Calculations on NaCl2 in I4/mmm with hybrid DFT (HSE06) yield a calculated band gap of 4.2 eV.